First-principles data

| formula | space group | case | theory | remark | result |
|---|---|---|---|---|---|
| CdSnAs2 | R-3m, #166 | (11-20) surface, film thickness 7.9 Å | DFT-PBEsol | - | E_vac − E_F 4.69 eV |
| Au3Ag3Sn2 | Amm2 | In substituting for Au (site 2 of 2), 1 in 12 | DFT-PBEsol | doubtful | electronic DOS in a window of about ±0.4 eV centered on the Fermi energy 0.325 states/eV per atom |
| Hf3ZrO8 | Amm2 | - | HSEsol | - | calculated widest DOS gap near the Fermi level E_F 6.009 eV; calculated highest occupied to lowest unoccupied eigenvalue gap 6.009 eV |
| Y4SbAsS3 | P-6m2 | - | optB88-vdW | - | calculated electronic band gap 0.00 eV |